{"compound": "NiCuZnAl", "space_group": "F-43m", "method": "HSE06", "theoretical band gap [eV]": 0.00}